DFT results

Compound & Space group & Functional & Result \\
\hline
Cu₆Mg₂Si₃ & No. 72 & r2SCAN meta-GGA & net magnetic moment 0.0 μB per atom \\
MoNbO₄ & No. 13 & r2SCAN+U with independent particles and r2SCAN+U's gap & spread of the onset of absorption between polarisations 0.26 eV; electronic permittivity by independent particles 6.17; absorption coefficient at 589 nm 0.00 per μm; limiting solar efficiency of a film 30 nm thick 5.6 % \\
Ba3CeSe7 & Imm2 & r2SCAN+rVV10 & formation energy -1.9 eV per atom \\
chalcopyrite BeGeP₂ & - & evGW0 from r2SCAN & least direct gap by evGW0 2.17 eV \\